Simulation summary

Crystal & Symmetry & System & Theory & Remark & Mean Fermi velocity [10⁵ m/s] \\
\hline
Ti$_2$SiGe & Cmmm, orthorhombic & - & OFR2 & doubtful & 3.147 \\
Au$_3$Li & P4/mmm, tetragonal & constrained to the Au$_3$Zn lattice & DFT-HSE06 & doubtful & 10.21 \\
YHfInAl & P4mm, tetragonal & - & r2SCAN+D3(BJ)-ATM & doubtful & 3.516 \\
LaYAl2 & P4/mmm & - & r2SCAN+SOC & doubtful & 4.852 \\
VAgGa2 & P4/mmm & - & rMS-RPBEl & doubtful & 3.885 \\
IrNi$_3$ & Pm$\bar{3}$m, cubic & - & BLYP & doubtful & 2.438 \\
WMoPt2 & Pmmm & on the lattice of WMoRh2 & LDA (VWN) & doubtful & 3.459 \\
SnTe & P42/mmc & - & mTASK & doubtful & 6.749 \\